Simulation summary

formula & symmetry & method & VBM depth below vacuum [eV] \\
\hline
orthorhombic LiFePtO₄ (101) & Imma, no. 74 & r²SCAN & 4.4 \\